Simulation summary

1. K2MnI6 in #225: HSEsol largest spin moment on one atom 4.029 μB
2. La4CoPdN4 in Cmmm: HSE06 largest spin moment on one atom 1.832 μB